Computed values

Calculations on Ni3IrGa4 (space group I4/mmm) with r2SCAN yield a states at the Fermi level of 0.42 per eV per atom.
Calculations on SnLaS3 (space group Pnma) with r2SCAN yield a states at the Fermi level of 0.30 per eV per atom.